Task: estimate the PBEsol on HSE06 geometries result for the La(Hf) defect in monoclinic hafnia (charge 0, spin 1/2, about C1 symmetry, nucleus: Hf with 7 O at 2.02 to 2.29 Å, 3.89 Å from the atom with the most spin) (remark: the isotropic part lacks core polarization).
Answer: ¹⁷⁷Hf Fermi contact hyperfine interaction 0.34 MHz and dipolar ¹⁷⁷Hf hyperfine coupling constant T (A∥ = a_iso + 2T) 3.39 MHz